Simulation summary

Im-3m Li(110) on Fd-3m La2Zr2O7(110) by r2SCAN+rVV10 → shortest nearest-neighbor distance across the interface 1.80 Å, interfacial dipole energy 1.18 eV
Pd(111) on top of ZnF2(101) by r2SCAN+rVV10 → shortest nearest-neighbor distance across the interface 2.23 Å, interfacial dipole energy -0.569 eV
Al(100) on top of ZnGa2O4(100), coincidence cell 4 by r2SCAN+rVV10 → shortest nearest-neighbor distance across the interface 1.77 Å, interfacial dipole energy -0.210 eV
Pm-3m TmAu(100) on Pnma BiCuS2(100) by r2SCAN+rVV10 → shortest nearest-neighbor distance across the interface 2.53 Å, interfacial dipole energy -0.775 eV
NiSb(10-11) on top of ZnSe(100) by r2SCAN+rVV10 → shortest nearest-neighbor distance across the interface 2.34 Å, interfacial dipole energy -0.309 eV
NdGa2(10-11) on top of TlSbTe2(0001) by r2SCAN+rVV10 → shortest nearest-neighbor distance across the interface 2.54 Å, interfacial dipole energy 0.436 eV
TiSi2(010) (Cmcm) on top of AgLaOS(001) by r2SCAN+rVV10 → shortest nearest-neighbor distance across the interface 2.48 Å, interfacial dipole energy -0.162 eV
Ti2GaC(0001) on top of Ge2Sb2Te5(0001) by r2SCAN+rVV10 → shortest nearest-neighbor distance across the interface 2.65 Å, interfacial dipole energy 0.257 eV
Sb2Te(0001) on top of La2Zr2O7(110) by r2SCAN+rVV10 → shortest nearest-neighbor distance across the interface 3.17 Å, interfacial dipole energy 0.159 eV
ZnSnAs2(110) on top of trigonal SiO2(10-11), coincidence cell 2 by r2SCAN+rVV10 → shortest nearest-neighbor distance across the interface 1.77 Å
DyH2(111) on top of CaCO3(10-14) by r2SCAN+rVV10 → shortest nearest-neighbor distance across the interface 2.29 Å, interfacial dipole energy 0.829 eV
Ag(111) on top of FeSi2(110), coincidence cell 2 by r2SCAN+rVV10 → shortest nearest-neighbor distance across the interface 2.41 Å, interfacial dipole energy -0.307 eV
Ta4AlC3(0001) on top of CaSe(100) by r2SCAN+rVV10 → shortest nearest-neighbor distance across the interface 2.75 Å, interfacial dipole energy 2.47 eV
Ca2SnO4(010) on top of Si(100), coincidence cell 3 by r2SCAN+rVV10 → shortest nearest-neighbor distance across the interface 1.72 Å, interfacial dipole energy -3.17 eV
P-62m Pt2Ge(11-21) on F-43m ScPtSb(110) by r2SCAN+rVV10 → shortest nearest-neighbor distance across the interface 2.56 Å, interfacial dipole energy 1.12 eV
SrAg5(10-10) on top of Pb2O3(10-2) by r2SCAN+rVV10 → shortest nearest-neighbor distance across the interface 2.20 Å, interfacial dipole energy -1.35 eV
YB6(110) on top of tetragonal PbTiO3(100) by r2SCAN+rVV10 → shortest nearest-neighbor distance across the interface 1.44 Å, interfacial dipole energy 1.94 eV
PbSe(100) on top of Zn2SnO4(001) [spinel (100)] by r2SCAN+rVV10 → shortest nearest-neighbor distance across the interface 2.38 Å
Er(10-10) on top of SrCuAs(11-20), coincidence cell 3 by r2SCAN+rVV10 → shortest nearest-neighbor distance across the interface 2.63 Å, interfacial dipole energy 0.364 eV
Cu3Sn(001) on top of Ba2ZrO4(001) by r2SCAN+rVV10 → shortest nearest-neighbor distance across the interface 2.16 Å, interfacial dipole energy 3.23 eV
hexagonal C(0001) on top of Nb2O5(001) by r2SCAN+rVV10 → shortest nearest-neighbor distance across the interface 2.85 Å, interfacial dipole energy -0.939 eV
Bi(0001) on top of KSmS2(10-11) by r2SCAN+rVV10 → shortest nearest-neighbor distance across the interface 3.16 Å, interfacial dipole energy 0.900 eV
Fm-3m Fe3Si(111) on P-3m1 La2O2Se(0001) by r2SCAN+rVV10 → shortest nearest-neighbor distance across the interface 1.87 Å, interfacial dipole energy 0.955 eV
Co2MnSi(110) on top of La3TaO7(001) by r2SCAN+rVV10 → shortest nearest-neighbor distance across the interface 1.76 Å, interfacial dipole energy 1.38 eV